Computed values

Calculations on Im-3m Mo(110) on F-43m ZnS(110) with r2SCAN+rVV10 yield a shortest interatomic distance across the interface of 2.43 Å and an interface dipole Δ of 0.544 eV.